Calculated properties

Within DFT-r2SCAN, a Ga atom (bonded to 4 O; 3.08 Å from the defect) at an O vacancy holding one H (charge +1; as H on metal; the missing O was bonded to 1 In and 2 Zn; nearest metals Zn at 1.8 Å, In at 2.2 Å, Zn at 2.9 Å, Ga at 3.1 Å and Ga at 3.2 Å) in low-density amorphous InGaZnO4 (5.24 g/cm³) (remark: not checked against measurements; a learned potential made the glass; without the cell's charged background, about 0.2 eV higher per unit of positive charge; with the core hole its sign may differ) is found to have an initial-state Ga 1s core-level binding energy shift relative to the Ga average in the defect-free film of 0.34 eV and an initial-state Ga 1s core-level shift (CLS) from the same atom's binding energy in the pristine structure of 0.24 eV.